TiTa2Ge6 (space group No. 21) by v2-sregTM -> DOS near EF (about ±0.4 eV) 0.304 states/eV per atom